First-principles data

formula, space group, case, functional, remark, result
SiTaZr, No. 139, -, HSE03, -, computed electronic band gap 0.0 eV
AgBaZn2, No. 160, "(11-20)-oriented surface, 6.7 Å slab", PBEsol, -, "near-Fermi-level density of states (DOS, window half-width ≈ 0.2 eV) 0.487 states/eV per atom"
S3Sn2Te, No. 26, "free-standing 2D crystal, 1L", r2SCAN, doubtful, conduction band minimum below the vacuum level 5.6 eV
Mg2HfO4, C2/m, -, WC, -, E_f -3.1 eV per atom